Calculated properties

When 3R-tantalum carbosulfide (R-3m) (under biaxial strain of +3% in the (0001) plane, other dimensions fixed) is calculated with DFT (LDA), the density of states within about 0.2 eV of the Fermi level is 0.303 states/eV per atom.
We ran MACE-MPA-0 (machine-learned potential) on Ni3Mn3Ga2 (Pmmm) (on the lattice of Ni3Zn3Ga2) and found that its bulk modulus is 114 GPa.
When Ag2CoSnS4 (I-4) (+1% biaxial strain in the (001) plane) is calculated with r2SCAN+rVV10, the largest spin moment on one atom is 2.356 μB.
When AlIn<sub>6</sub>As<sub>6</sub>Sb (R3m) is calculated with SevenNet-l3i5 (machine-learned potential), the bulk modulus is 49 GPa.
When strontium iron niobate (C2/m) is calculated with HISS (remark: not the ground state), the calculated band gap is 3.69 eV. As measured, Sr2FeNbO6 (cubic double perovskite, Fm-3m) has a band gap of 2.06 eV.
We ran MACE-MPA-0 (machine-learned potential) on FeCo2Sn (P4/mmm) (+1.6% biaxial strain in the (001) plane) and found that its energy relative to the unstrained cell is 3.340 meV/atom and its mean in-plane stress, positive in tension is 2.569 GPa.
We ran DFT-PBEsol on Cu<sub>2</sub>Ag<sub>2</sub>EuBaGe<sub>4</sub> (C222) (uniaxial strain ∥ [001]: +2%) and found that its lattice constant a is 6.101 Å, its lattice constant b is 10.36 Å, its lattice constant c is 6.291 Å, its density is 7.709 g/cm³, its mean distance to the nearest neighbour is 2.686 Å and its shortest distance from Ge to its first shell of neighbours is 2.485 Å.
We ran SCAN on ordered Hg<sub>0.5</sub>Zn<sub>0.5</sub>O (R-3m) (-1.6% (10-10) biaxial strain) (remark: doubtful: a label or description may not fit the structure that was computed) and found that its electron effective mass is 0.39 m_e.
When the Zr-Co-Ni compound Zr<sub>2</sub>Co<sub>2</sub>Ni (Immm) is calculated with DFT-r2SCAN, the formation energy is -0.22 eV/atom.
We ran rVV10 on ReMo<sub>4</sub>S<sub>9</sub>Te (Cm) (-1.6% (001) biaxial strain) and found that its density of states within about 0.4 eV of the Fermi level is 0.461 states/eV per atom, its spin polarisation near the Fermi level is 7.66 %, its largest spin moment on one atom is 0.255 μB, its energy relative to the unstrained cell is 3.404 meV/atom and its mean in-plane stress, positive in tension is -1.627 GPa.
When ilmenite nickel titanium trioxide (uniaxial strain ∥ [0001]: +2%) is calculated with PBEsol+DMFT, the largest lasting moment of a d shell in the paramagnet is 1.860 μB and the largest instantaneous moment of a d shell is 1.901 μB.
When barium silver hafnium selenide (BaAg<sub>2</sub>HfSe<sub>4</sub>) (I222) is calculated with DFT-HSE06, the volume is 28.7 Å³/atom.
We ran HSE06+D3(BJ) on Sn<sub>2</sub>VS<sub>4</sub>Se<sub>2</sub> (P-3m1) (remark: doubtful: it includes the strain energy of another functional's geometry) and found that its formation energy is -0.62 eV/atom.
When the Mo-Ru-Co compound MoRuCo (P6<sub>3</sub>/mmc) (uniaxial strain ∥ [1-100]: +2.25%) is calculated with DFT-PBEsol, the volume is 12.9 Å³/atom.
When Sn<sub>2</sub>GeSe<sub>6</sub> (P-3m1) is calculated with r2SCAN+rVV10, the hole mass (harmonic mean over directions) is 1.098 m_e.
We ran DFT-PBEsol on GaAl<sub>2</sub>P<sub>2</sub>As (I4mm) and found that its volume is 16.9 Å³/atom.